Computed values

| compound | symmetry | functional | enthalpy of formation [eV atom⁻¹] |
|---|---|---|---|
| monoclinic K₃O₄Ta | C2/m | r2SCAN+rVV10 | -2.48 |
| orthorhombic CuKP₃ | Fmmm | r2SCAN+rVV10 | -0.22 |
| tetragonal AgBr₄K | I4/mcm | r2SCAN+rVV10 | -0.75 |
| Zr2TcCd | P4/mmm | r²SCAN | -0.33 |
| tetragonal AlMgRh | P4/nmm | r2SCAN+rVV10 | -0.67 |
| ZnIBr | P2221 | r2SCAN+rVV10 | -0.83 |
| rhombohedral AgPSb₃Sn₅ | R3m | r2SCAN+rVV10 | 0.05 |
| trigonal Co₃ScZr₂ | P-3m1 | r²SCAN | -0.34 |